formula & symmetry & system & theory & remark & result \\
\hline
HfNbN$_{2}$ & P$\bar{6}$m2 & C-for-N substitution (C$_\text{N}$) (next to 3 Hf and 3 Nb), 1 of 24 replaced & r2SCAN meta-GGA & - & energy of substitution 1.33 eV \\
NpRh$_{2}$Ge$_{2}$(100) surface & I4/mmm & 4.0 Å thick film & GGA-PBEsol & - & specific surface energy 1.63 J/m2 \\
IrPtNi4Al6 & P1 & Ge substituting for Al (site 4 of 6), 1 in 18 & r2SCAN+SOC & - & density of states N(E) averaged over approximately E$_{F}$ ± 0.4 eV 0.365 states/eV per atom \\
InGa$_{3}$Al$_{2}$P$_{6}$(100) surface & C2 & 17.6 Å thick film & BEEF-vdW & - & E$_{vac}$ − E$_{VBM}$ 5.73 eV \\
Mg$_{2}$CuInS$_{4}$ & I$\bar{4}$2m & Bi-for-S substitution (Bi$_\text{S}$), 1 of 16 replaced & MS1 & doubtful: it includes the strain energy of another functional's geometry & energy of substitution 3.46 eV \\
Ge$_{2}$Si$_{7}$C(11$\bar{2}$0) surface & R3m & 5.6 Å thick film & HSE06 hybrid DFT & doubtful: it includes the strain energy of another functional's geometry & specific surface energy 1.13 J/m2 \\
Sn3Si3N8 & Pm & - & MACE-MPA-0 (machine-learned potential) & - & polycrystalline longitudinal elastic wave velocity v$_{l}$ 6.560 km/s; speed of sound (shear waves, polycrystal) 3.291 km/s; Θ$_{D}$ (elastic) 459.9 K \\
MnFe$_{2}$Al$_{3}$ & - & (101)-oriented film, t$_{film}$ ≈ 8 Å, surface ∥ parent {310}_cubic, outermost Al → Ga & PBEsol+DMFT & - & maximum dynamically screened moment of a d shell in the paramagnetic state 2.905 Bohr magnetons; largest instantaneous d-shell moment m$_{inst}$ 3.205 Bohr magnetons \\